| Compound | Space group | System | Method | Remark | Result |
|---|---|---|---|---|---|
| güggenite (Cu₂MgO₃) | - | (001) surface plane, terminated by Mg over O and 2 Cu, from the bulk band edges | r2SCAN meta-GGA | - | electron affinity 2.3 eV |
| α-quartz GeO₂ | - | defect pair of Al replacing Ge and a vacancy on the O sublattice | PBE0 | - | transition level above valence band (+1/0) 3.85 eV; transition level above valence band (0/-1) 3.97 eV |
| monoclinic Sn₅Se₆ | C2/m | (101̄) surface plane, terminated by Sn₅Se₆ over Sn₅Se₆ | r2SCAN+rVV10 | - | tensile surface stress averaged over directions 0.1 N/m |
| monoclinic Ag₂Ga₂SeS₃ | C2 | vanadium replacing Ga | HSE06 hybrid DFT | - | transition level above valence band (+1/0) 0.23 eV; transition level below conduction band (+1/0) 1.80 eV |
| tetragonal BiOSe | I4/mmm | (103) surface plane, terminated by OSe over 2 Bi, from the bulk band edges | r2SCAN meta-GGA | - | electron affinity 4.3 eV |
| sinoite (Si₂N₂O) | - | defect pair of a vacancy on the N sublattice and a vacancy on the Si sublattice | r2SCAN meta-GGA | v_N–v_Si can rearrange into a lower defect; v_N can rearrange into a lower defect; v_Si can rearrange into a lower defect | binding energy (positive if they attract) (v_N(+1) + v_Si(0) → v_N–v_Si(+1)) 2.84 eV; binding energy (positive if they attract) (v_N(+1) + v_Si(-1) → v_N–v_Si(0)) 4.60 eV |
| monoclinic Na₂Ca₃B₅O₈(SO₄)₂(OH)₂Cl | C2/c | Mg replacing Na | HSE06 hybrid DFT | - | transition level above valence band (+1/0) 6.42 eV; transition level below conduction band (+1/0) 1.09 eV; transition level above valence band (0/-1) 6.61 eV; transition level below conduction band (0/-1) 0.90 eV |
| trigonal CaCO₃ | P321 | (101̄2) surface plane, terminated by O over CaCO, from the bulk band edges | r2SCAN meta-GGA | - | electron affinity 0.8 eV |
| triclinic Ca₂ZrTiSi₂O₁₀ | P1̄ | Eu replacing Ca | r2SCAN with HSE06 band edges | further charges may be stable | emission width at 300 K (hole capture at charge 0) 0.58 eV |
| cubic In₃Ga₅O₁₂ | Ia3̄d | neutral vacancy on the O sublattice, O-rich growth conditions | r2SCAN meta-GGA | - | unrelaxed formation energy 4.87 eV; change of net moment 0.0 μB |
| Ag2Al2SeS3 | C2 | N on S's site, site 2b at 0 0.72 0.5, in the growth that favours it most | r2SCAN with HSE06 band edges | - | formation energy with Fermi level at valence band top (charge +1) 2.76 eV; formation energy with Fermi level at valence band top (charge 0) 2.63 eV; formation energy with Fermi level at valence band top (charge -1) 3.47 eV |
| orthorhombic ZrAu₄ | Pnma | neutral vacancy on the Au sublattice, 4c position, (x, y, z) = (0.18, 0.25, 0.7), gold-rich environment | r2SCAN meta-GGA | - | defect formation energy 0.6 eV |